DFT results

formula; space group; case; theory; remark; result
TiSi3TaC5; P3m1; neutral C vacancy (site 1 of 5), 40-atom cell; r²SCAN; -; average DOS within approximately ±0.4 eV of the Fermi level 0.185 states/eV per atom
(100) HfWSi surface; #62; slab thickness = 13.8 Å; r²SCAN; -; average DOS within approximately ±0.2 eV of the Fermi level 0.481 states/eV per atom
In3Al3P4Sb2; #1; neutral O interstitial (O_i), 24-atom simulation cell, with respect to the elemental phases; HSE06; doubtful: it includes the strain energy of another functional's geometry; formation energy -1.63 eV
(010) KGa surface; #62; slab thickness = 8.9 Å; PBEsol; -; EA 2.45 eV